Calculations on a neutral lanthanum vacancy defect in tetragonal MgLaSn6 [No. 123] (32-atom cell) with DFT-r2SCAN yield an average outward breathing displacement of the defect's nearest neighbours of -0.121 Å and a maximum host-atom displacement Δr_max of 0.146 Å.
With DFT-r2SCAN, we obtain for a neutral Ni-on-Ca antisite in CaLaNi4In2 [Pmm2] (32-atom cell) an average outward breathing displacement of the defect's nearest neighbours of -0.127 Å and a maximum host-atom displacement Δr_max of 0.345 Å.
Calculations on a neutral Zn-on-Sn antisite (site 3 of 3) in Sr2Cu3ZnSn4 [P-4m2] (30-atom cell) with DFT-r2SCAN yield an average outward breathing displacement of the defect's nearest neighbours of -0.196 Å and a maximum host-atom displacement Δr_max of 0.278 Å.
With DFT-r2SCAN, we obtain for a neutral scandium vacancy defect (13-fold site) in tetragonal Mg3Sc4Rh [No. 123] (32-atom cell) an average outward breathing displacement of the defect's nearest neighbours of -0.074 Å and a maximum host-atom displacement Δr_max of 0.958 Å.
Calculations on a neutral titanium vacancy defect (next to 12 Al) in monoclinic Ti3CoAl8 [No. 10] (24-atom cell) with DFT-r2SCAN yield an average outward breathing displacement of the defect's nearest neighbours of -0.036 Å and a maximum host-atom displacement Δr_max of 0.072 Å.
Calculations on a neutral silver vacancy defect in tetragonal Y2CrAgC [No. 123] (30-atom cell) with DFT-r2SCAN yield an average outward breathing displacement of the defect's nearest neighbours of 0.008 Å and a maximum host-atom displacement Δr_max of 0.034 Å.
With DFT-r2SCAN, we obtain for a neutral tellurium vacancy defect (site 6 of 6) in monoclinic Cd2HgZn3Te6 [No. 6] (24-atom cell) an average outward breathing displacement of the defect's nearest neighbours of -0.482 Å and a maximum host-atom displacement Δr_max of 3.369 Å.
With DFT-r2SCAN, we obtain for a neutral Se vacancy (site 1 of 3) in Mg3Zn5S5Se3 [P3m1] (64-atom cell) an average outward breathing displacement of the defect's nearest neighbours of -0.273 Å and a maximum host-atom displacement Δr_max of 0.696 Å.
Calculations on a neutral tin vacancy defect (site 2 of 3) in monoclinic ordered Sn0.5Ge0.5 [No. 4] (24-atom cell) with DFT-PBEsol yield an average outward breathing displacement of the defect's nearest neighbours of -0.131 Å and a maximum host-atom displacement Δr_max of 0.734 Å.
With DFT-r2SCAN, we obtain for a neutral platinum vacancy defect (next to 4 Cu and 8 Pt) in tetragonal Pt6CuIn [No. 123] (32-atom cell) an average outward breathing displacement of the defect's nearest neighbours of -0.052 Å and a maximum host-atom displacement Δr_max of 0.067 Å.
With DFT-r2SCAN, we obtain for a neutral platinum vacancy defect in cubic RhPtGe [No. 216] (24-atom cell) an average outward breathing displacement of the defect's nearest neighbours of -0.059 Å and a maximum host-atom displacement Δr_max of 0.059 Å.
With DFT-r2SCAN, we obtain for a neutral oxygen vacancy defect (4-fold site) in rhombohedral SrNi2As2O8 [No. 148] (52-atom cell) (remark: doubtful: the result may have an error that comes from the set-up or the analysis) an average outward breathing displacement of the defect's nearest neighbours of -0.186 Å.
With DFT-PBEsol, we obtain for a neutral Si vacancy (site 12 of 13) in Sn3Si13 [Cm] (48-atom cell) (remark: doubtful: a label or description may not fit the structure that was computed) an average outward breathing displacement of the defect's nearest neighbours of -0.564 Å.
Calculations on a neutral indium vacancy defect in tetragonal MgIn2Se4 [No. 111] (28-atom cell) with DFT-r2SCAN yield an average outward breathing displacement of the defect's nearest neighbours of -0.657 Å and a maximum host-atom displacement Δr_max of 0.919 Å.
Calculations on a neutral Ti vacancy in TiTaSb [I4/mmm] (30-atom cell) with DFT-r2SCAN yield an average outward breathing displacement of the defect's nearest neighbours of -0.057 Å and a maximum host-atom displacement Δr_max of 0.099 Å.
With DFT-r2SCAN, we obtain for a neutral antimony vacancy defect (next to 1 Al and 3 Ga) in orthorhombic In2Ga4AlSb7 [No. 44] (28-atom cell) an average outward breathing displacement of the defect's nearest neighbours of -0.359 Å and a maximum host-atom displacement Δr_max of 0.926 Å.
With DFT-HSE06, we obtain for a neutral phosphorus vacancy defect in monoclinic KNa2PO3S [No. 8] (32-atom cell) an average outward breathing displacement of the defect's nearest neighbours of -0.074 Å and a maximum host-atom displacement Δr_max of 1.954 Å.
With DFT-r2SCAN, we obtain for a neutral chromium vacancy defect (site 4 of 4) in monoclinic KCr3S5 [No. 12] (36-atom cell) (remark: not the ground state) an average outward breathing displacement of the defect's nearest neighbours of 0.112 Å and a maximum host-atom displacement Δr_max of 0.274 Å.
Calculations on a neutral O vacancy (site 1 of 3) in GeSi4O10 [F222] (30-atom cell) with DFT-HSE06 yield an average outward breathing displacement of the defect's nearest neighbours of -0.203 Å and a maximum host-atom displacement Δr_max of 0.313 Å.
With DFT-HSE06, we obtain for a neutral arsenic vacancy defect in monoclinic AsNbO4 [No. 4] (24-atom cell) an average outward breathing displacement of the defect's nearest neighbours of 0.600 Å and a maximum host-atom displacement Δr_max of 1.411 Å.
With DFT-PBEsol, we obtain for a neutral iron vacancy defect in cubic ordered FeGa0.5Al0.5 [No. 225] (32-atom cell) an average outward breathing displacement of the defect's nearest neighbours of -0.053 Å and a maximum host-atom displacement Δr_max of 0.078 Å.
With DFT-r2SCAN, we obtain for neutral molybdenum on the gallium site in tetragonal MoGaO4 [No. 109] (36-atom cell) an average outward breathing displacement of the defect's nearest neighbours of -0.003 Å and a maximum host-atom displacement Δr_max of 0.199 Å.
Calculations on a neutral lanthanum vacancy defect in hexagonal LaPdGa [No. 187] (36-atom cell) with DFT-r2SCAN yield an average outward breathing displacement of the defect's nearest neighbours of -0.036 Å and a maximum host-atom displacement Δr_max of 0.234 Å.
Calculations on neutral copper on the zinc site in cubic Cu7Zn [No. 225] (32-atom cell) with DFT-r2SCAN yield an average outward breathing displacement of the defect's nearest neighbours of -0.013 Å and a maximum host-atom displacement Δr_max of 0.013 Å.